First-principles data

crystal; case; functional; remark; result
atomic F adsorbed on bare TiN(111), ending in Ti; coverage 1.08 per nm²; r2SCAN+rVV10; "the slab's magnetism is unchecked; the slab's magnetism is probably much exaggerated"; "Q_Bader(adsorbate), net -0.83 e; change in surface work function due to the adsorbate -0.06 eV; magnitude of the net Hirshfeld spin moment on the adsorbate 0.05 μ_B"
SiF3 adsorbed on Ni-terminated δ-Ni2Si(100) (axes b < a < c); -; rev-vdW-DF2; -; "adsorbate net charge from Bader charge analysis -0.14 e; work function shift on adsorption at 1 adsorbate per 1.05 nm² 0.78 eV; ω_max of the adsorbate (harmonic) 871 cm^-1"
EtNH2 adsorbed on bare Ge(100), with buckled dimers (p(2×2)); molecular adsorption, coverage 0.78 nm⁻²; r2SCAN+rVV10; -; "Q_Bader(adsorbate), net 0.14 e; vacuum level shift upon adsorption -0.85 eV"
α-cristobalite SiO2(101) with 4.9 Si-CH3 per nm² and adsorbed NH2; molecular adsorption, coverage 0.61 nm⁻²; r2SCAN+rVV10; -; "Q_Bader(adsorbate), net -0.01 e; vacuum level shift upon adsorption 0.31 eV; magnitude of the net Hirshfeld spin moment on the adsorbate 0.94 μ_B"
SiH4 adsorbate on Si(111) with a complete Si–H termination layer; molecular adsorption, coverage 0.87 nm⁻²; r2SCAN+rVV10; -; "Q_Bader(adsorbate), net 0.00 e; vacuum level shift upon adsorption 0.00 eV"
SiH4 adsorbed on fluorinated α-Al2O3(0001) with 5.1 terminal F and 5.1 bridging F per nm²; molecular adsorption, coverage 0.73 nm⁻²; r2SCAN+rVV10; -; "Q_Bader(adsorbate), net 0.03 e; vacuum level shift upon adsorption -0.24 eV"
RuCpEt(CO)2 adsorbed on bare Cu2O(111); molecular adsorption, coverage 0.81 nm⁻²; r2SCAN+rVV10; the surface is metastable, as it has a lower form; "Q_Bader(adsorbate), net 0.04 e; vacuum level shift upon adsorption -1.35 eV"
CCCHCHCHCC on Mo(110); -; rev-vdW-DF2; -; "adsorbate net charge from Bader charge analysis -2.60 e; work function shift on adsorption at 1 adsorbate per 1.12 nm² -0.29 eV; ω_max of the adsorbate (harmonic) 3050 cm^-1"